Simulation summary

At the r²SCAN+rVV10 level, amorphous Si63Al27B10 oxynitride with 58% N (remark: a learned potential made the glass) shows a density of 2.884 g/cm³, a Young's modulus of 190 GPa, a mean coordination of the cations of 3.99, a mean bond length of 1.727 Å and a formation energy of -1.84 eV/atom.
At the r²SCAN level, amorphous B40Mo37W13N10 (remark: a learned potential made the glass) shows a density of 9.687 g/cm³, a mean bond length of 2.473 Å and a formation energy of -0.0823 eV/atom.
According to r²SCAN, Se0.55S0.28Ge0.17 glass (remark: a learned potential made the glass) has a static dielectric constant of 6.76.
According to r²SCAN with HSE06's shift, Se0.64Sb0.2Ge0.16 glass (remark: a learned potential made the glass) has a refractive index at 1550 nm of 2.777.